Simulation summary

[r²SCAN on HSE06 geometries] m-hafnium(IV) oxide, S dopant on an O site next to a S dopant on an O site, charge +1, spin 1/2, on the O site with 3 Hf at a mean 2.08 Å and the O site with 3 Hf at a mean 2.08 Å, about C1 symmetry, nucleus: O with 3 Hf at 2.08 to 2.12 Å, 2.6 Å from the atom with the most spin (remark: this charge is never the stable one): ¹⁷O quadrupole coupling constant = -1.00 MHz, ∫(ρ↑ − ρ↓) dV over the atom's Voronoi cell = 0.044 electrons
[r²SCAN + one-dimensional multiphonon theory with HSE06 coupling] rhombohedral LaAlO3 in R-3c, Co on Al's site, net spin 1 μB at charge +1 and 0 μB at charge 0 (remark: other routes probably dominate; such values missed their lab check badly, and real capture can be far faster): direct multiphonon hole capture cross-section at 300 K, charge state 0 = 2.1e-17 cm²
[r²SCAN molecular dynamics] clean Mo(110) surface after addition of 7.2 Br/nm², recoil ejection of Br from the surface, kick along the outward normal to the Br atom, which has 3 Br-Mo bonds to the surface and is outermost, 0.84 nm² cell at 0 K (remark: not checked against measurements; the fragment may still share charge with the slab where its flight was stopped): outward kinetic energy of escaped bromine (estimated, 3.983 eV recoil) = 0.00 eV
[PBEsol on rescaled r²SCAN geometries] cubic tantalum(IV) carbide (TaC) in Fm-3m, no. 225, isolated 1.16 nm thick (111) slab, 9 atomic layers, both faces Ta-terminated (remark: this method missed its lab check on elements' work functions): work function = 4.81 eV
[DFT-HSE06] interstitial O in non-crystalline In-Zn oxide of metal ratio In:Zn = 1:1, at a site where it rests at charge 0 as a peroxide ion, with O bonded to Zn at 1.99 Å, Zn at 2.16 Å, In at 2.21 Å, and O bonded to Zn at 2.12 Å, Zn at 2.19 Å, In at 2.30 Å (remark: a learned potential made the glass; not checked against measurements, and a related check on crystals missed; the RPA puts such levels lower in energy; one site in one model; includes a lasting rearrangement of the glass): (0/-2) charge transition level below the CBM = 0.67 eV
[TASK] V_As–H complex near the interface of Al₂O₃ with Ga-terminated GaAs(001), 1.7 Å into the GaAs from interface 1, the upper cation-terminated (001) face of GaAs against Al2O3 (remark: one site in one model; one charge is only metastable; the passivant doesn't stay bonded at the defect; includes a wider rearrangement of the stack; its depth differs with its charge; the same calculation in HSE06 missed its lab check): defect transition level (+4/+2) above E_V of GaAs = -0.83 eV, defect transition level (+3/+2) above E_V of GaAs = -1.76 eV, defect transition level (0/-1) above E_V of GaAs = 1.77 eV
[harmonic transition-state theory on optB88-vdW//rev-vdW-DF2] H loss from adsorbed SiH₃CH₃ to give SiH₂CH₃* and H* on the Ni/Si termination of NiSi(111) after preadsorption of 2.6 PF₃/nm², 1.16 nm² cell (remark: the same calculation in rev-vdW-DF2 missed its lab check on clean surfaces' barriers): decadic logarithm of the forward rate coefficient in s⁻¹ at 200 °C = 5.5, decadic logarithm of the forward rate coefficient in s⁻¹ at 300 °C = 6.6, decadic logarithm of the forward rate coefficient in s⁻¹ at 400 °C = 7.3, common logarithm of the reaction probability per surface collision from the gas phase at 300 °C, layer blocking not included = -5.3
[DFT-PBEsol] diffusion of the pair of substitutional As and a vacancy on Si sites along the coincidence interface of tetragonal MoSi2(110) with Si-terminated 3C-SiC(111), matched at 4:9 surface cells, rotated by 0.1°, SiC strained by -2% and -2.3% (remark: the same calculation in r2SCAN missed its lab check; an idealized interface): migration barrier E_m, [-111] direction = 1.51 eV, in-plane hopping barrier perpendicular to [-111] = 1.51 eV, migration barrier along the easiest direction, referenced to bulk = 0.60 eV, migration barrier in the easiest direction minus the bulk's, plus the segregation energy = -0.21 eV
[DFT-r2SCAN] W substituting for Si at the coincidence interface of C54 TiSi2(001) with bcc Ta(110), one solute atom per 1.18 nm², matched at 6:15 surface cells, rotated by 10.7°, Ta strained by 1.6% and 0.2%, with a the shortest axis and c the longest (remark: not checked against measurements; an idealized interface, with no sites tried inside the Ta): ΔE_seg for the lowest-energy segregation site, bulk TiSi₂ substitutional reference (negative = attractive) = -2.18 eV
[HISS] N replacing O near the interface of an amorphous HfO₂ layer on amorphous InGa₃Zn₂O₈, 1.1 Å into the amorphous HfO2 from interface 1, at a site bonded to 3 Hf, Fermi level at the VBM of amorphous InGa3Zn2O8, against N2 molecules and O2 molecules (remark: one site in one model; not checked against measurements): formation energy (q = 0) = 5.47 eV, formation energy (q = -1) = 8.26 eV
[DFT-r2SCAN] tetragonal InAlP₂ in P-4m2, no. 115, interstitial Mo atom: nearest-neighbour Mo–P distance, charge state +3 = 2.67 Å, nearest-neighbour Mo–Al distance, charge state +2 = 2.61 Å, nearest-neighbour Mo–Al distance, charge state +1 = 2.56 Å, nearest-neighbour Mo–Al distance, charge state 0 = 2.55 Å
[r²SCAN on r²SCAN+rVV10 geometries] OH-terminated 4H-SiC(0001) (one OH per surface Si atom), C atom (in CHF2; bonded to H and 2 F, and to O of the surface) of reacted CF2 (turned into CHF2 (with H from the slab, on O)), coverage 1.02 per nm² (remark: an idealized termination; other products may be lower): Bader atomic charge q(C) in the electronic ground state = 1.75 e, final-state partial charge on C from Bader analysis, including the charge of the core hole = 0.74 e, adsorbate Bader electron gain in the core-hole state (overstates charge transfer) = 0.73